Task: estimate the HSE06 hybrid DFT result for CdIn2SiO6 (space group P-6m2, hexagonal) (in the unit cell of CdIn2GeO6).
Answer: calculated band gap 0.00 eV

Q: What does HSE06@PBE give for vacancy-ordered double perovskite Cs2TeCl6 (space group Fm-3m)?
A: The calculated smallest direct gap is 3.656 eV.

Task: estimate the revPBE result for LaNiInGa (space group Cmmm, orthorhombic) (remark: doubtful: it includes the strain energy of another functional's geometry).
Answer: formation energy -0.47 eV/atom

Task: estimate the MACE-MPA-0 (machine-learned potential) result for PtPd2NiSi4 (space group Pm, monoclinic) (ε_biax = +1% in the (001) plane).
Answer: volume 14.4 Å³/atom

Task: estimate the DFT (PBE) result for TaSn (space group P63mc).
Answer: density of states within about 0.2 eV of the Fermi level 0.957 states/eV per atom

Task: estimate the GLLB-SC result for Sc2AlN3 (space group P-3m1, trigonal) (-1.2% [0001] uniaxial strain).
Answer: mean electron effective mass 0.38 m_e

Q: What does r2SCAN meta-GGA give for ordered Sc0.4In0.4Al0.2N (space group C2/m, monoclinic) (uniaxial strain ∥ [010]: +1.5%, transverse dimensions constant)?
A: The hole mass (harmonic mean over directions) is 0.726 m_e, the energy relative to the unstrained cell is 2.882 meV/atom and the uniaxial stress, positive in tension is 5.752 GPa.

Task: estimate the PET-OMat-S (machine-learned potential) result for ordered Ta0.4Nb0.6C (space group R-3m, rhombohedral) (ε_biax = -1% in the (0001) plane).
Answer: energy relative to the unstrained cell 3.540 meV/atom and mean in-plane stress, positive in tension -5.055 GPa

Task: estimate the r2SCAN meta-GGA result for ordered K2Zn0.5Hg0.5Cl4 (space group Pm, monoclinic).
Answer: mean electron effective mass 0.89 m_e

Task: estimate the r2SCAN meta-GGA result for Au2Cu2In3Sn (space group Pmm2, orthorhombic).
Answer: volume 19.5 Å³/atom

Task: estimate the DFT (PBEsol) result for SrCaRu2O6 (space group I-42m).
Answer: density of states within about 0.2 eV of the Fermi level 0.591 states/eV per atom and spin polarisation near the Fermi level -20.12 %

Q: What does PBE+D4 give for Al2NP (space group Pmc21, orthorhombic)?
A: The hole mass (harmonic mean over directions) is 0.446 m_e, the shear modulus (Hill average) is 67.69 GPa, the Young's modulus (Hill average) is 172.4 GPa, the Poisson's ratio (Hill average) is 0.274 and the Vickers hardness (empirical estimate) is 10.22 GPa.